Simulation summary

r²SCAN gives LuMn4Si3 (space group Cmcm) (element: N) a calculated bandgap of the N-filled structure of 0.00 eV.